With r2SCAN, we obtain for a substitutional P impurity at the S site (next to 3 Hf and 3 Sc) in Sc₃HfC₂S₂ (space group P3m1) (sublattice concentration 1/8) a ΔE_sub of 1.41 eV.
With optB88-vdW, we obtain for a substitutional P impurity at the O site in Rb₃WO₃F₃ (space group R3) (sublattice concentration 1/9) (remark: doubtful: it includes the strain energy of another functional's geometry) a ΔE_sub of 5.97 eV.
With HSE06, we obtain for Te substituting for S (next to 4 Bi) in CsCuBi2S4 (space group P21/m) (1 in 16) (remark: doubtful: the cells may differ in a second way, such as a distortion that only some of them made, so their differences needn't come from the stated change) a ΔE_sub of 0.27 eV.
Calculations on a substitutional P impurity at the N site (next to 3 Ga and 3 In) in Sc₃In₂GaN₆ (space group P3̄m1) (sublattice concentration 1/18) with SevenNet-l3i5+D3(BJ) (machine-learned potential) yield a ΔE_sub of 0.67 eV.